First-principles data

Formula; Symmetry; Case; Functional; Remark; Result
monoclinic SiP2O7; P21/c; holes; r2SCAN + spin-orbit coupling; The holes are so heavy that they may hop rather than move in bands, which the calculation assumes; "Seebeck coefficient S at T = 300 K and doping concentration 1e+18 cm⁻³ 726 μV/K; Seebeck coefficient S at T = 300 K and doping concentration 1e+19 cm⁻³ 528 μV/K; Seebeck coefficient S at T = 300 K and doping concentration 1e+20 cm⁻³ 331 μV/K; Seebeck coefficient S at T = 300 K and doping concentration 1e+21 cm⁻³ 149 μV/K"
ZnCu4Zr; F-43m, cubic; -; r²SCAN; -; phonon energy at 50% accumulation of the 77 K electrical resistivity 14 meV